| Crystal | Space group | Case | Method | Remark | Result |
|---|---|---|---|---|---|
| monoclinic Nb2MoO6 | P2/c | - | r2SCAN+U | - | density 5.84 g/cm³; formation energy ΔEcp relative to the most competing phases 72 meV per atom |
| orthorhombic La2V2Ge3 | Immm | - | DFT (r2SCAN) | - | net magnetization 0.00 μB per atom |
| chalcopyrite ZnGeSb2 | I-42d | (213) slab | DFT (r2SCAN) | may be polar | surface energy σ 0.65 J/m² |
| orthorhombic Pd3S | Cmcm | - | DFT (r2SCAN) | - | bulk modulus B 126 GPa |
| AuVCl6 | P21/c | - | r2SCAN+U+rVV10 | - | enthalpy of formation -0.91 eV/atom |
| tetragonal Co3Pt4Sb | I4/mmm | - | DFT (r2SCAN) | - | G 69 GPa; elastic modulus 184 GPa |
| triclinic Hf7SiO16 | P1 | - | DFT (r2SCAN) | - | net magnetization 0.00 μB per atom |
| orthorhombic V6C5 | Cmmm | non-spin-polarized | DFT (r2SCAN) | - | enthalpy of formation -0.53 eV/atom |